First-principles data

Crystal & Space group & Case & Theory & Result \\
\hline
tetragonal MnIr$_4$ & I4/m, tetragonal & - & r2SCAN & largest atomic moment 3.54 μB; magnetisation 0.00 T; size of the spin polarisation at Fermi level 0.00 %; lead of parallel spins over the best other order -109 meV per magnetic atom \\
rhombohedral CdAlSbSe & R3m, rhombohedral & - & r2SCAN+rVV10 & net moment 0.00 μB/atom \\
cubic Nb$_2$MoRu & Fm$\bar{3}$m, cubic & - & r2SCAN & energy of formation -0.28 eV/atom \\
rhombohedral Th$_2$Ag$_2$Zn$_{15}$ & R$\bar{3}$m, rhombohedral & (10$\bar{1}$1) face & r2SCAN & surface energy 1.29 J/m2 \\